DFT results

Cl2 Cs4 I3 Tl1 in P1 was studied in r²SCAN+SOC, where its energy of mixing from Cs4TlCl5 and Cs4TlI5 in the I4 structure equals 14.20 meV/atom. Within optB88-vdW, Cl4 Cs4 I1 Tl1 in I4/m (remark: doubtful: it includes the strain energy of another functional's geometry) is found to have an energy of mixing from Cs4TlCl5 and Cs4TlI5 in the I4 structure of 9.045 meV/atom.